orthorhombic GdTe₂O₅Cl (space group Pmma, orthorhombic) was studied in r2SCAN+rVV10, where its formation energy from the elements equals -1.90 eV/atom.